Simulation summary

crystal & symmetry & functional & temperature derivative of the conduction band minimum energy at 300 K without thermal expansion [meV/K] & zero-point renormalization of the conduction band minimum at fixed lattice parameters [meV] & CBM renormalization at 300 K without thermal expansion [meV] \\
\hline
Si2ON2 & Cmc21 & r2SCAN meta-GGA & -0.31 & -234 & -282 \\